Simulation summary

Within r2SCAN, TaIr7 in Fm-3m, #225 is found to have a density of 21.81 g/cm³, an energy above competing phases of 44 meV/atom, a cohesive energy of 7.56 eV/atom and a states at Fermi level of 0.75 per eV per atom. Na2PtCuSn2 in P3m1, #156 was studied in r2SCAN, where its volume equals 20.0 Å³/atom. Within G₀W₀@r2SCAN (with r2SCAN's spin-orbit coupling added), Pb3P4O13 in P1, #1 is found to have a calculated least direct gap by G0W0 with spin-orbit coupling of 6.14 eV and a calculated excess of the least direct gap over the band gap by G0W0 with spin-orbit coupling of 0.04 eV. cubic Mg2Ge (111) was studied in r2SCAN (remark: on (111), N next to Mg, H to Ge), where its barrier to splitting gaseous NH3 in r2SCAN equals 0.48 eV, its barrier to splitting adsorbed NH3 in r2SCAN equals 1.41 eV, its transition-state energy for splitting NH3 in r2SCAN equals 0.48 eV and its energy of NH3's fragments side by side in r2SCAN equals 0.47 eV. Within r2SCAN, Mn2Fe6N9H in R3m, #160 is found to have a largest atomic moment of 3.15 μB, a magnetisation of 0.00 T and a size of the spin polarisation at Fermi level of 0.00 %. Al2Si2O7 in P21/c, #14 (compare: mixture) was studied in PBEsol against the same mixture relaxed again, where its energy in PBEsol above the mixture of its competing phases equals 48 meV per atom. KIr2HgPb5 in I4/mcm (face: (0 0 1)) was studied in r2SCAN, with faces that a learned potential relaxed and DFT didn't, where its formation energy of a 5 nm particle, from slabs that a learned potential relaxed and DFT didn't equals 0.101 eV per atom. NbBe3 (0001) in R-3m, #166 was studied in r2SCAN+rVV10, where its surface energy equals 2.94 J/m2.